Calculated properties

formula & symmetry & method & result \\
\hline
monoclinic K₂P₂O₅F₂ & C2/c, #15 & DFT (r2SCAN) & maximum phonon frequency 1336 cm⁻¹; highest longitudinal-optic mode frequency at the Brillouin zone centre 1336 cm⁻¹; centroid of the phonon DOS 427 cm⁻¹; Debye temp. (from avg. phonon frequency) 820 K; maximum phonon gap 169 cm⁻¹; zero-point energy 79.5 meV per atom \\
hexagonal BaMo₃Te₃ & P6₃/m, #176 & r2SCAN+rVV10 & maximum phonon frequency 268 cm⁻¹; centroid of the phonon DOS 143 cm⁻¹; Debye temp. (from avg. phonon frequency) 275 K; maximum phonon gap 0 cm⁻¹; zero-point energy 26.6 meV per atom; cv at 298 K 0.206 J/g·K \\
double perovskite barium manganese tungstate & Fm-3m, #225 & r2SCAN+U & maximum phonon frequency 815 cm⁻¹; centroid of the phonon DOS 293 cm⁻¹; Debye temp. (from avg. phonon frequency) 562 K; maximum phonon gap 96 cm⁻¹; zero-point energy 54.5 meV per atom; cv at 298 K 0.336 J/g·K \\
gamma0-lithium zinc silicate & - & DFT (r2SCAN) & maximum phonon frequency 1029 cm⁻¹; highest longitudinal-optic mode frequency at the Brillouin zone centre 1029 cm⁻¹; centroid of the phonon DOS 449 cm⁻¹; Debye temp. (from avg. phonon frequency) 862 K; maximum phonon gap 201 cm⁻¹; zero-point energy 83.6 meV per atom \\